DFT results

## NdBi3O4Br4 (Amm2)
HSE06 results
remark: 4f levels left out
computed band gap Eg: 3.24 eV

## PtNi₃La₂P₄ (No. 115)
r2SCAN results
PDOS(EF) of lanthanum 5d orbitals per eV per atom of La: 0.28
PDOS(EF) of lanthanum 4f orbitals per eV per atom of La: 0.075
PDOS(EF) of nickel 3d orbitals per eV per atom of Ni: 0.49
PDOS(EF) of platinum 5d orbitals per eV per atom of Pt: 0.40
PDOS(EF) of phosphorus 3p orbitals per eV per atom of P: 0.26

## Al₃CuTb₃Ge₂ (No. 189)
r2SCAN results
principal component of the electric field gradient at the copper site: -1.46 ×10²¹ V/m²
asymmetry parameter of the electric field gradient at Cu: 0.00
Cu quadrupolar coupling magnitude: 7.75 MHz
highest NQR transition frequency for Cu: 3.87 MHz
principal component of the electric field gradient at the aluminum site: 1.01 ×10²¹ V/m²
asymmetry parameter of the electric field gradient at Al: 0.79

## ZnAg₅Li₆ (No. 12)
r2SCAN results
ρλ figure of merit along the worst transport axis: 11.8 ×10⁻¹⁶ Ω m²

## CdCuTl₂Br₅ (No. 36)
r2SCAN+rVV10 results
nearest-neighbour bond length d(Cu–Br): 2.37 Å
nearest-neighbour bond length d(Cd–Br): 2.73 Å
nearest-neighbour bond length d(Tl–Br): 3.20 Å

## NbSc₅C₄ (No. 12)
r2SCAN results
average atomic basin volume of scandium from Bader analysis: 12.3 Å^3
average atomic basin volume of niobium from Bader analysis: 11.6 Å^3
average atomic basin volume of carbon from Bader analysis: 16.4 Å^3

## NaNbF5 (C2/c)
r2SCAN results
hole effective mass along the c axis: 6.0 m_0

## RhNi₂Fe (No. 119)
r2SCAN results
average QTAIM charge of Fe: 0.59 e
average QTAIM charge of Ni: -0.02 e
average QTAIM charge of Rh: -0.55 e